| Crystal | Case | Method | Remark | Result |
|---|---|---|---|---|
| the reaction Mo(cyclo[CCHCHCHCH])(CO)2(NO)* → Mo(CO)2(NO)* + cyclo[CCHCHCHCH]* on Mo(110) | - | harmonic transition-state theory on RPBE//rev-vdW-DF2 | the barrier may be far too high, as the path may not begin at the reactant's lowest pose | log10 of the backward rate constant in s⁻¹ (300 °C, per site at unit coverages) 1.1 |
| HF* → F* + H* step on Al-terminated Al<sub>3</sub>Ti(110) carrying a preadsorbed fluorine density of 15.0 per nm² | periodic surface cell of 1.4 square nanometres | harmonic transition-state theory on r2SCAN+rVV10//rev-vdW-DF2 | the same calculation in rev-vdW-DF2 missed its lab check on clean surfaces' barriers; the surface itself rearranges; the layer rearranges into a higher form than its reference, and a lower one may exist; an adsorbed state may be short-lived; the layer has a lower arrangement that the search missed; the barrier may be too high, as the path starts above the reactants' lowest state; counts from the reactant's rearranged layer; the top may be too high, as its layer is in a higher form than the reactant's; may include a further rebuilding of the surface; a lower path, on which other bonds change too, may exist; the saddle is mainly another motion than the bond's breaking | log10 of the backward rate constant in s⁻¹ (300 °C, per site at unit coverages) -18.3 |
| the reaction Rh(hfac)* + O* → Rh* + CF3C(O)2CHC(CF3)O* on Rh(100) | hfac: hexafluoroacetylacetonate | harmonic transition-state theory on optB88-vdW//rev-vdW-DF2 | the same calculation in rev-vdW-DF2 missed its lab check on barriers; the saddle is only one stage's, and another may be higher; the barrier may be too low, as DFT didn't follow the whole path; the barrier may be far too high, as the path may not begin at the reactant's lowest pose; DFT didn't follow the whole path | log10 of the backward rate constant in s⁻¹ (300 °C, per site at unit coverages) 5.8 |
| reaction AlH(CH<sub>3</sub>)<sub>2</sub>* → AlH(CH<sub>3</sub>)* + CH<sub>3</sub>* on Al-terminated RuAl(100) precovered with 1.9 PF<sub>3</sub> per nm² | periodic surface cell of 1.07 square nanometres | harmonic transition-state theory on r2SCAN+rVV10//rev-vdW-DF2 | the same calculation in rev-vdW-DF2 missed its lab check on clean surfaces' barriers | log10 of the backward rate constant in s⁻¹ (300 °C, per site at unit coverages) 9.7; log10 of the reaction probability per collision from the gas (300 °C, if the layer doesn't block it) 0.0 |